Calculated properties

Li<sub>2</sub>YBiTe<sub>4</sub> [P2/m, no. 10] was studied in r²SCAN, where its Li-site bond length averaged over the 6 nearest neighbours equals 3.067 Å.
Rb2LiTlI4 [P2/m] was studied in HSE06, where its Li-site bond length averaged over the 6 nearest neighbours equals 3.260 Å.
Within HSE06, LiAgO<sub>2</sub> [C2/c, no. 15] is found to have a Li-site bond length averaged over the 6 nearest neighbours of 2.288 Å.
Within r²SCAN, LiSr<sub>2</sub>LaSe<sub>4</sub> [P2/m, no. 10] is found to have a Li-site bond length averaged over the 6 nearest neighbours of 3.020 Å.